DFT results

α-cristobalite SiO2(101) surface with 4.9 single silanol groups/nm², reaction O-SiHCl2* + H2O2 → O-SiHCl(OOH)* + HCl (co-reactant's ligand exchange; following O-H* + SiHCl3 → O-SiHCl2* + HCl; the grafted Si is bonded to one O of the surface), 1.63 nm² cell by r2SCAN+rVV10 -> product bond length r(Si–O) for the newly formed bond 1.66 Å, product bond length r(H–O) for the newly formed bond 0.98 Å
zircon-type HfSiO4, substitutional vanadium impurity at the Hf site, charge 0, spin 1/2, about D2d symmetry, nucleus: Si with 4 O at 1.63 Å, 2.94 Å from the atom with the most spin, mean of 2 alike by DFT-HSE06 -> N↑ − N↓ in the atom's Voronoi cell 0.000 electrons
antiferrodistortive TiSrO3, substitutional Co impurity at the Ti site, charge 0, spin 1/2, about C1 symmetry, nucleus: O with 1 Co at 1.82 Å, 1 Ti at 2.16 Å and 4 Sr at 2.67 to 2.74 Å, 1.82 Å from the atom with the most spin by PBEsol on HSE06 geometries (remark: some of the distortion may be the host's own) -> ¹⁷O isotropic hyperfine coupling constant -5.47 MHz, anisotropic part b of the ¹⁷O hyperfine interaction (A∥ = a_iso + 2b) -19.7 MHz, C_Q(¹⁷O) -6.56 MHz, N↑ − N↓ in the atom's Voronoi cell 0.116 electrons
a Ga vacancy near the interface of Al2SiO5 on GaN(0001), 3.5 Å into the GaN from interface 1, the Ga face, (0001), of GaN against Al2SiO5, at a site bonded to 4 N by DFT-r2SCAN (remark: one site in one model; the same calculation in HSE06 missed its lab check) -> defect effective U parameter centered on charge state -1 0.36 eV, defect effective U parameter centered on charge state -2 0.52 eV
bare WC(0001), ending in W, ordered monolayer of the thiol C8H18S (R-SH → RS* + ½ H2, R = octyl) by optB88-vdW on rev-vdW-DF2 geometries (remark: not checked against measurements; a small difference, which magnifies errors) -> ΔE per added molecule (3.90 → 4.55 molecules/nm², ΔE < 0 favorable) -2.9 eV, ΔE per added molecule (4.55 → 5.47 molecules/nm², ΔE < 0 favorable) -1.6 eV
amorphous In-Ga oxide (In:Ga = 2:1), O atom (bonded to 1 In and 2 Ga; to 2 In and 2 Ga without the defect; 2.84 Å from the defect) at an O vacancy holding one H (charge +1; as H on metal; the missing O was bonded to 1 In and 2 Ga; nearest metals Ga at 1.8 Å, Ga at 2.0 Å, In at 2.6 Å, In at 3.3 Å and In at 3.3 Å) by LAK on r2SCAN geometries (remark: such values missed their lab check; a learned potential made the glass) -> electric quadrupole coupling constant C_Q of the O-17 nucleus 3.87 MHz
parallel-stacked bilayer GaS in the AbbA BccB configuration, under a vertical pressure of 8 GPa, sites lettered from the bottom, anions in capitals by r2SCAN+rVV10 (remark: not checked against measurements) -> valence band edge E_v relative to the upper vacuum level (at fractional position 0.10 along the line from Γ to K) -5.753 eV, layer-resolved VBM weight (layer 1, numbered bottom to top) 50 %, layer-resolved VBM weight (layer 2, numbered bottom to top) 50 %, CBM at M vs. vacuum (top surface) -3.865 eV, contribution of layer 1 from the bottom to the conduction band minimum 43 %, contribution of layer 2 from the bottom to the conduction band minimum 57 %
a regular Ge-Ge bond near the interface of GeO2 on Ge(001) (model 2), 0.0 Å into the Ge from interface 1, total charge 0, reaction: Ge-Ge + HF → Ge-F + H-Ge by HSE06 + transition-state theory with a kT/h prefactor (remark: one path at one site in one model; may include a change elsewhere in the stack; not checked against measurements) -> log10 of the ZPE-corrected forward rate constant in s⁻¹ at 125 °C -9.5, log10 of the ZPE-corrected forward rate constant in s⁻¹ at 400 °C -0.1
a single Au adatom on Mo(211) by transition-state theory on r2SCAN+rVV10 (remark: this method missed its lab check on barriers; the slab's magnetism may be an artefact) -> adatom hop rate per path along the easy diffusion direction at 25 °C 3.5e+07 s⁻¹, adatom hop rate per path along the easy diffusion direction at 100 °C 2.7e+08 s⁻¹, adatom hop rate per path along the easy diffusion direction at 250 °C 2.7e+09 s⁻¹, adatom hop rate per path along the easy diffusion direction at 400 °C 9.8e+09 s⁻¹
amorphous indium-gallium oxide (3:1 In:Ga), In atom (bonded to 7 O; 3.25 Å from the defect) at interstitial H (charge +1; as a hydroxyl; nearest metals In at 2.6 Å, Ga at 2.6 Å, Ga at 2.7 Å, In at 2.9 Å and In at 2.9 Å) by DFT-r2SCAN (remark: such values missed their lab check, which had only other elements; a learned potential made the glass; the sign means little, as η is near 1) -> quadrupole coupling constant C_Q of ¹¹⁵In 73 MHz, η_Q 0.92
N diffusion along the (21-31) twin boundary in hcp Ru by DFT-r2SCAN (remark: this method missed its lab check) -> segregation energy from the Ru lattice interior, most stable bulk site as reference (negative = stable segregation) -1.70 eV
fluorinated monoclinic HfO2(001) surface with 7.6 bridging F atoms per nm², surface Hf atom (bonded to 5 O and 2 F, and to O of the adsorbate; 1.4 Å below the adsorbate-free surface's top heavy atom) beside adsorbed atomic O, coverage 0.95 per nm² by HSE06 ΔSCF on r2SCAN+rVV10 geometries (remark: its lab check passed, but had no case like this; one of several forms of this termination; the surface is metastable, as it has a lower form; its calibration, in a metal, may not carry over; less sure for a transition metal in a compound) -> Hf 4f7/2 BE (vs. E_vac of the adsorbate-free surface, one-point calibration to experiment) 23.06 eV
Ni(CH2CHCH2)* → Ni* + CH2CHCH2* on the Al-terminated (100) surface of NiAl by optB88-vdW//rev-vdW-DF2 (remark: this method puts whole depositions too far uphill) -> ΔE_rxn (species adsorbed separately) -0.21 eV
reaction Ir(C2H4)2(Cp)* → Ir(cyclo[CCHCHCHCH])(C2H4)2* + H* on Ir(111) precovered with 1.9 (Cp) per nm², 1.61 nm² cell by rev-vdW-DF2 (remark: the layer has a lower arrangement that the search missed; the barrier may be too high, as the path starts above the reactants' lowest state) -> stretched C-H bond length in the TS geometry (bond breaking) 1.44 Å, magnitude of the TS imaginary frequency with the slab atoms held fixed 600 cm-1, net charge on the adsorbate at the saddle point (Bader partitioning) -0.03 e, ZPVE correction to the forward barrier height -0.16 eV
amorphous In-Ga-Zn oxide (In:Ga:Zn = 10:1:1), O atom (bonded to 2 In and 1 Ga; 3.06 Å from the defect) at an O vacancy holding two H (charge 0; as two H on metals; the missing O was bonded to 3 In and 1 Ga; nearest metals Ga at 1.8 Å, In at 2.3 Å, In at 2.4 Å, In at 2.5 Å and In at 3.6 Å) by LAK on r2SCAN geometries (remark: such values missed their lab check; a learned potential made the glass; includes a lasting rearrangement of the glass) -> electric quadrupole coupling constant C_Q of the O-17 nucleus 4.15 MHz
NiSi2 (Fm-3m), Os on Ni's site by RPBE on r2SCAN geometries (remark: not checked against measurements) -> solution energy of Os relative to bulk Os and bulk Ni -0.10 eV